Calculated properties

ordered Ta$_{0.75}$Nb$_{0.25}$Co$_{2}$ [R3m] | PET-OMat-S (machine-learned potential) | compression modulus: 212 GPa
Ti$_{3}$Ru$_{5}$RhAl$_{3}$ [P4mm] | PET-OMat-S (machine-learned potential) | compression modulus: 197 GPa
clausthalite (lead selenide) | PET-OMAD-S (machine-learned potential) | compression modulus: 48 GPa [measured: bulk modulus = 50 GPa]
TaMoC2 [P-3m1] | PBE | compression modulus: 321 GPa
KAs$_{2}$ [Fd$\bar{3}$m] | optB88-vdW | compression modulus: 42 GPa
In4PAs3 [Cmm2] | PBE | compression modulus: 51 GPa
TiSiC$_{2}$ [P6$_{3}$mc] | MACE-MPA-0 (machine-learned potential) | compression modulus: 136 GPa
α-beryllium chloride | rev-vdW-DF2 | compression modulus: 13 GPa